Calculated properties

r²SCAN+D3(BJ) predicts that V$_{8}$Se$_{3}$S (space group I4mm) has a mass per unit volume of 6.169 g/cc, a ⟨d$_{NN}$⟩ of 2.484 angstrom, a length of lattice vector a of 4.398 angstrom, a c-axis length of 18.83 angstrom, an average distance between Se and its 5 nearest neighbours of 2.527 angstrom and an average distance between S and its 5 nearest neighbours of 2.390 angstrom.